DFT results

Task: estimate the LAK ΔSCF on r2SCAN geometries result for an O atom (neighbours Ga at 1.88 Å (which has 4 O), Zn at 1.97 Å (4 O), Zn at 2.04 Å (3 O), In at 2.13 Å (5 O); 2.62 Å from the defect) at an O vacancy holding one H (charge +1; as H on metal; the missing O was bonded to 1 Ga and 3 Zn; nearest metals Zn at 1.8 Å, Zn at 1.8 Å, Zn at 2.7 Å, Zn at 2.9 Å and Ga at 2.9 Å) in amorphous indium gallium zinc oxide with an atomic ratio of In:Ga:Zn = 1:3:6 (remark: not checked against measurements; a learned potential made the glass; includes a lasting rearrangement of the glass; without the cell's charged background, about 0.2 eV higher per unit of positive charge).
Answer: core-level O 1s binding-energy shift (relative to its element's mean in the defect-free film) 0.86 eV

Task: estimate the LAK on r2SCAN geometries result for heavily doped InGaZnO4 (R3m) in which 1.4×10²¹ vanadium atoms per cm³ replace 11.1% of the zinc atoms (non-SOC calculation, crystal with distinct Ga and Zn layers, ordered array of charge-neutral dopants, undoped lattice constants from r2SCAN) (remark: not checked against measurements).
Answer: band velocity relative to the undoped band's (corrected for the array's band folding, at the Fermi surface) 0.98, spectral weight kept by the unfolded band (at the Fermi surface) 97 %, share of the band on V (at the Fermi surface) 1.8 % and share of the band on the replaced atom before doping (at the Fermi surface) 0.9 %

Task: estimate the optB88-vdW//rev-vdW-DF2 result for the reaction SiH2Cl2* → SiHCl2* + H* on Si-terminated NbSi2(10-12) precovered with 7.8 CH3O per nm² (1.53 nm² cell) (remark: the same calculation in rev-vdW-DF2 missed its lab check on clean surfaces' barriers; the surface itself rearranges; the saddle has no imaginary mode on a rigid slab; the layer rearranges into a higher form than its reference, and a lower one may exist).
Answer: reverse activation barrier from the separately adsorbed products 0.78 eV

Q: What does rev-vdW-DF2 give for the band of the torsion of CH3 bonded to Si (mixed with the skeletal bend at OH bonded to two Al; skeletal bend at Al bonded to six O; 4 modes per cell) at the reacting site before the step O-SiMe3* + Al2Me6 → O-Al2Me5* + SiMe4 (earlier: SiMe3(NMe2) binds at O-H and loses NMe2 as HNMe2) on hydroxylated α-Al2O3(0001) (15.3 bridging OH/nm²) (supercell cross-section 1.4 nm²) (remark: such values missed their lab check in r2SCAN+rVV10; less sure, as it couples to atoms that were held)?
A: The harmonic wavenumber (intensity-weighted mean) is 332 cm-1.

Task: estimate the RPBE//r2SCAN+rVV10 result for the reaction O-Mg(C5H5)* + H2 → O-MgH* + CpH (co-reactant's ligand exchange; following O-H* + MgCp2 → O-Mg(C5H5)* + CpH; the grafted Mg is bonded to one O and one OH of the surface) on hydroxylated α-cristobalite SiO2(101) (single silanols, 4.9 OH/nm²) (slab area 1.63 nm² per cell) (remark: not checked against measurements).
Answer: adsorption energy before reaction (negative if bound) 0.17 eV, reaction energy (from the separated reactants to the separated products) 0.97 eV, reaction energy (from the separated reactants to the adsorbed products, before desorption) 0.74 eV and desorption energy of the gaseous product 0.23 eV

Task: estimate the LAK on r2SCAN geometries result for Si3Ge (space group P-4m2) in which Mn replaces 6.25% of the Ge atoms (7.5×10²⁰ cm⁻³) (chemically ordered alloy, periodic neutral impurities, r2SCAN lattice of the undoped host, spin-orbit coupling neglected) (remark: not checked against measurements).
Answer: energy of the conduction valley at 0.33 of the way from Γ to Z relative to the band edge (undoped host) 0.156 eV and change on doping in the energy of the conduction valley at 0.33 of the way from Γ to Z relative to the band edge -0.038 eV

Q: What does r2SCAN ΔSCF on r2SCAN+rVV10 geometries give for a C atom (bonded to 2 H and 2 C; one of 2 alike) of intact adsorbed (di-sec-butylamino)silane on pristine Cu(111) (surface coverage 1.14 nm⁻²) (remark: not checked against measurements)?
A: The core-level C 1s binding-energy shift (relative to C bonded to 2 H and 2 C in gaseous SiH3(NsBu2), after adding the adsorbate-free surface's work function) is -0.80 eV, the initial-state part of the C 1s shift (relative to C bonded to 2 H and 2 C in gaseous SiH3(NsBu2), after adding the adsorbate-free surface's work function) is 1.08 eV and the final-state (screening) part of the C 1s shift (relative to C bonded to 2 H and 2 C in gaseous SiH3(NsBu2), after adding the adsorbate-free surface's work function) is -1.88 eV.

Q: What does r2SCAN+rVV10 give for a surface Ni atom (bonded to 9 Ni, and to N of the adsorbate; 0.1 Å above the adsorbate-free surface's top heavy atom; one of 3 alike) beside the adsorbed product of the step Ti(NMe2)4 → Ti(NMe2)3* + NMe2* on pristine Ni(111) (surface coverage 1.20 nm⁻²) (remark: the product may have lower forms)?
A: The shortest bond length Ni-Ni is 2.41 Å, the longest bond length Ni-Ni is 2.54 Å and the bond length Ni-N (to the adsorbate) is 1.97 Å.